Computed values

zavaritskite (BiOF) (space group P4/nmm) was studied in HSE, where its theoretical least direct gap equals 4.55 eV and its theoretical band gap with spin-orbit coupling equals 4.08 eV. Measurements on BiOF (P4/nmm) find a band gap of 3.6 eV (approximate value) and a band gap of 3.64 eV.
lithium gallium disulfide (space group Pna21) was studied in HSE, where its formation energy equals -1.16 eV per atom.
Within r²SCAN, cubic pyrochlore scandium digermanate is found to have a bulk modulus of 235 GPa.
Within GW (G₀W₀@r2SCAN), BC2N (space group R3m) is found to have a theoretical band gap of 5.59 eV. Experiment gives BC2N (phase not stated) a band gap of 2.0 eV.